Simulation summary

MnFe5N2 (C2) | r2SCAN meta-GGA | largest atomic moment: 3.08 μB | magnetisation: 1.31 T | size of the spin polarisation at Fermi level: 45 % | lead of parallel spins over the best other order: -18 meV per magnetic atom
FeCrTiS4 (Imma) | r2SCAN meta-GGA | largest atomic moment: 3.21 μB | magnetisation: 0.00 T | size of the spin polarisation at Fermi level: 100 % | lead of parallel spins over the best other order: -36 meV per magnetic atom
EuNi2Si2 (I4/mmm) | r2SCAN meta-GGA | largest atomic moment: 6.65 μB | magnetisation: 0.00 T | size of the spin polarisation at Fermi level: 0.0 % | lead of parallel spins over the best other order: -25 meV per magnetic atom
Rb2Fe5O9 (P-3m1) | r2SCAN meta-GGA | largest atomic moment: 3.63 μB | magnetisation: 0.00 T | size of the spin polarisation at Fermi level: 0.0 % | lead of parallel spins over the best other order: -314 meV per magnetic atom
USiSe (I4/mmm) | DFT (PBE) | largest atomic moment: 1.73 μB | magnetisation: 0.00 T | size of the spin polarisation at Fermi level: 0.0 % | lead of parallel spins over the best other order: -22 meV per magnetic atom
Cs2LuCrS4 (R-3m) | r²SCAN+rVV10 (remark: the magnetic order is undecided) | largest atomic moment: 2.95 μB | magnetisation: 0.18 T | lead of parallel spins over the best other order: 0.0 meV per magnetic atom
FeInO3 (R3m) | r²SCAN+U | largest atomic moment: 3.83 μB | magnetisation: 0.00 T | lead of parallel spins over the best other order: -197.7 meV per magnetic atom
LiCoCrF6 (P42nm) | r2SCAN meta-GGA | largest atomic moment: 2.60 μB | magnetisation: 0.00 T | lead of parallel spins over the best other order: -16 meV per magnetic atom